r²SCAN+SOC run on TaTi5Rh2 (No. 115) finished: N(E) within ~0.2 eV of E_F = 1.218 states/eV per atom
WC run on RuNiCu (P3m1) finished: N(E) within ~0.2 eV of E_F = 1.114 states/eV per atom, average Fermi velocity = 3.186 10⁵ m/s
HSE06 run on V2Ru3In (No. 123) finished: N(E) within ~0.2 eV of E_F = 0.620 states/eV per atom, G_Hill = 95.16 GPa, isotropic Young's modulus in the Voigt–Reuss–Hill (VRH) scheme = 248.2 GPa, elastic stiffness coefficient c11 = 363.9 GPa, elastic stiffness coefficient c12 = 170.9 GPa, elastic stiffness coefficient c13 = 147.6 GPa
WC run on TiZr (No. 51) finished: N(E) within ~0.2 eV of E_F = 1.207 states/eV per atom
HSE06 run on TiMo2Mn (F-43m) finished: N(E) within ~0.2 eV of E_F = 0.763 states/eV per atom, average Fermi velocity = 4.408 10⁵ m/s, G_Hill = 81.05 GPa, isotropic Young's modulus in the Voigt–Reuss–Hill (VRH) scheme = 218.3 GPa, elastic stiffness coefficient c11 = 430.9 GPa, elastic stiffness coefficient c12 = 140.4 GPa
HSE06 run on Sc2Te (No. 139), -3% biaxial strain in the (001) plane finished: N(E) within ~0.2 eV of E_F = 0.645 states/eV per atom, ΔE vs. the undeformed cell = 19.84 meV/atom, average in-plane stress (σ_xx + σ_yy)/2 (tensile > 0) = -5.093 GPa
PBEsol run on PdIn (No. 221), +1.6% uniaxial strain along [110], other dimensions held finished: N(E) within ~0.2 eV of E_F = 0.358 states/eV per atom, average Fermi velocity = 9.778 10⁵ m/s, ΔE vs. the undeformed cell = 2.397 meV/atom, uniaxial stress (tension positive) = 2.889 GPa
HSE06 run on ZrAuAg2 (No. 119) finished: N(E) within ~0.2 eV of E_F = 0.518 states/eV per atom, average Fermi velocity = 5.024 10⁵ m/s
HSE06 run on SrCa3Cu2 (No. 99) finished: N(E) within ~0.2 eV of E_F = 0.684 states/eV per atom
LDA run on VMoSi2 (No. 25) finished: N(E) within ~0.2 eV of E_F = 0.677 states/eV per atom, average Fermi velocity = 3.738 10⁵ m/s
MS-B86bl run on Sc3PtGa5 (No. 189) finished: N(E) within ~0.2 eV of E_F = 0.241 states/eV per atom
LDA run on La3FeSb (P4mm) finished: N(E) within ~0.2 eV of E_F = 0.822 states/eV per atom